Calculated properties

orthorhombic FeB (iron monoboride) (space group Cmcm) by PBEsol+SOC => magnetization M 0.74 μ_B/atom; vs experiment: FeB (FeB type, Pnma): saturation moment per atom 0.56 μB (bulk magnetic measurements)